DFT results

wurtzite GaN(0001) capacitor with shorted WSi<sub>2</sub>(110) electrodes, 8 cation planes thick, tetragonal WSi2 strained to fit the film, abrupt single-domain model by r2SCAN+rVV10 (remark: not checked against measurements; the electrode is strained by up to 6.1%; an electrode reconstructed) => P<sub>⊥</sub>(mid-film)/P<sub>⊥</sub>(bulk) 101 %
silicon, S<sub>Si</sub>-Ni<sub>i</sub> pair, total spin moment of 0 μB in the 0 charge state and 1 μB in the -1 charge state, with a metastable structure in the 0 charge state by HSE06 (remark: it has rearranged away from the named sites) => configuration coordinate displacement ΔQ for the 0/-1 transition 1.46 amu^½ Å, largest atomic displacement between the 0 and -1 charge states 0.10 Å
isolated neutral V–Ir atom pair, lowest-energy electronic solution found, interaction potential in units of the bare nucleus–nucleus Coulomb energy by scalar-relativistic r2SCAN (remark: not checked against measurements; r2SCAN's free V atom has a configuration that isn't the lowest in CCSD(T); lacks spin-orbit coupling, which matters here) => screening function at an interatomic distance of 1.6 Å -3.95e-06, screening function at an interatomic distance of 1.8 Å -0.000254
α-cristobalite SiO2(101) with 4.9 single silanols per nm², etch step (*O)3Sn(OH) + HF(g) + H2O(g) → (*O)3SnF + H2O(g) + H2O(g) (HF replacing OH, with H2O as the proton's relay; Sn in place of the reacting Si atom), 1.63 nm² cell by RPBE//r2SCAN+rVV10 (remark: not checked against measurements) => reaction energy from separated reactants to separated products -0.25 eV, reaction energy from separated reactants to adsorbed products -0.87 eV, combined desorption energy of the two volatile products 0.62 eV
monoclinic Pd<sub>5</sub>B<sub>2</sub> (space group C2/c), r2SCAN-relaxed structure, b < c < a by r2SCAN with spin–orbit coupling => resistivity times electron mean free path (same λ for all states, from the directional mean of the conductivity) 15.5 ×10⁻¹⁶ Ω m²
interstitial F at the metastable form of the coincidence interface of IrAl(110) with O-terminated α-quartz SiO2(0001), preferred interstitial site, one solute in every 1.27 nm², 10:6 surface cells coincident, 0° twist, SiO<sub>2</sub> lattice strained by 1.4% and -0.6% by r2SCAN (remark: not checked against measurements; an idealized interface, with no sites tried inside the SiO2; the partner has distorted; the clean interface may be only metastable; the host has moments that may be an artifact) => energy change on segregation from an interstitial site in bulk IrAl (negative if energetically favourable) -5.95 eV
amorphous Si2N2O with 1.7 NH2, 3.4 OH and 3.4 NH per nm², reaction N-H* + SiCl4 → N-SiCl3* + HCl, 1.18 nm² cell, gas at 10 Pa by transition-state theory on ωB97M-V//r2SCAN+rVV10 (remark: r2SCAN+rVV10 missed its lab check on sticking probabilities; its edge-sharing tetrahedra may be unusually reactive; one patch of a glass that a learned potential made; the adsorbed by-product has given its proton to another atom; the slab has a lower form) => log10 of net reaction events per site per second at 150 °C, disregarding competing reactions -4.0, log10 of net reaction events per site per second at 250 °C, disregarding competing reactions -3.4, log10 of net reaction events per site per second at 350 °C, disregarding competing reactions -3.0, log10 of net reaction events per site per second at 450 °C, disregarding competing reactions -2.6
the gas-phase dissociative ionization e⁻ + MoF3Cl2 → MoF3Cl + Cl⁺ + 2 e⁻ by CCSD(T)//ωB97X-D3(BJ) (remark: not checked against measurements; some of this molecule's thresholds have a large triples correction) => thermochemical reaction threshold ΔE(0 K) 15.34 eV
gas-phase reaction Zr(NHEt)(NMe2)3 → ZrH(NMe2)3 + HN=CHMe by PBE0-D3(BJ) => magnitude of the imaginary frequency at the transition state 127 cm-1, r‡(C···H), breaking 2.088 Å, r‡(Zr···N), breaking 2.413 Å, Zr-H distance of the forming bond at the TS 1.956 Å
homogeneous gas reaction in which NbI<sub>5</sub> and SiH<sub>2</sub>Cl<sub>2</sub> swap ligands to yield NbClI<sub>4</sub> and SiH<sub>2</sub>ClI by transition-state theory with Eckart tunneling on PW6B95-D3(BJ)//ωB97X-D3(BJ) (remark: not checked against measurements) => log₁₀ of the rate coefficient in cm³ molecule⁻¹ s⁻¹ at 100 °C in the high-pressure limit -24.1, log₁₀ of the rate coefficient in cm³ molecule⁻¹ s⁻¹ at 200 °C in the high-pressure limit -22.3, log₁₀ of the rate coefficient in cm³ molecule⁻¹ s⁻¹ at 300 °C in the high-pressure limit -21.0, log₁₀ of the rate coefficient in cm³ molecule⁻¹ s⁻¹ at 400 °C in the high-pressure limit -20.2
isolated neutral Br–La atom pair, lowest electronic state found, unrestricted calculation by scalar-relativistic MP2 (remark: unlike r2SCAN's) => twice the total spin projection (2S_z) at 0.45 Å 0.00, twice the total spin projection (2S_z) at 1.2 Å 0.00, twice the total spin projection (2S_z) at 1.3 Å 2, twice the total spin projection (2S_z) at 1.6 Å 0.00, twice the total spin projection (2S_z) at 1.8 Å 0.00, twice the total spin projection (2S_z) at 2 Å 0.00
AlN(0001) with every outermost Al atom capped, 75% by NH<sub>2</sub> and 25% by NH<sub>3</sub>, tris(acetylacetonato)ruthenium adsorbed, 1.00 nm² supercell by HSE06-D3(BJ)//r2SCAN+rVV10 (remark: not checked against measurements; crowded by its periodic images; the polar slab has an unscreened field) => adsorption energy for molecular (undissociated) adsorption, negative if favorable -0.93 eV
fluorine substituting for oxygen in amorphous In<sub>2</sub>O<sub>3</sub>, on a fourfold-coordinated O site with In neighbors at 2.17, 2.18, 2.29 and 2.37 Å in the defect-free host by HISS (remark: a learned potential made the glass; not checked against measurements; one site in one model) => E<sub>c</sub> − ε(+1/-1) -1.30 eV
carbon-depositing step CH<sub>3</sub>C(C)CHCC* → CH<sub>3</sub>C(C)CHC* + C* on the (0001) face of ruthenium by harmonic transition-state theory on rev-vdW-DF2 (remark: this method missed its lab check on barriers) => log10(k<sub>f</sub>/s⁻¹) at 200 °C 1.4, log10(k<sub>f</sub>/s⁻¹) at 300 °C 3.5, log10(k<sub>f</sub>/s⁻¹) at 400 °C 4.9, log₁₀(k_−1/s⁻¹), reverse step, per site with θ = 1 for each reacting adsorbate, T = 300 °C -1.7
an isolated pair of neutral Ca and Os atoms, lowest electronic state found, relative to the separate atoms by scalar-relativistic ωB97M-V (remark: not checked against measurements) => two-body interaction energy at 0.3 Å separation 8651.5 eV, two-body interaction energy at 0.35 Å separation 5790.1 eV, two-body interaction energy at 0.4 Å separation 3980.4 eV, two-body interaction energy at 0.45 Å separation 2793.6 eV, two-body interaction energy at 0.5 Å separation 2009.9 eV, two-body interaction energy at 0.6 Å separation 1111.6 eV
amorphous 3:1:2 indium-gallium-zinc oxide, O atom (bonded to 2 In and 2 Zn at 1.94 to 2.27 Å), quenched structure 5, no defects by LAK on r2SCAN geometries (remark: such values missed their lab check; a learned potential made the glass) => ¹⁷O C_Q 0.77 MHz